Simulation summary

compound & space group & functional & result \\
\hline
orthorhombic NbO2Cl & Cmcm, #63 & r2SCAN+rVV10 & magnetic moment per atom 0.0 μB per atom \\
monoclinic Cs3Sc2Sb3 & C2/m, #12 & hybrid DFT (HSE06) & calculated band gap 1.5 eV \\
cubic YRh2Pb & Fm-3m, #225 & DFT (r2SCAN) & calculated band gap 0.0 eV \\
monoclinic Cs5GdS4 & C2/c, #15 & DFT (PBE) & volume 46 Å³ per atom \\